## AlSi2C4P in I-42m
DD-r²SCANH results
excess of the least direct gap over the band gap by DD-r2SCANH: 0.00 eV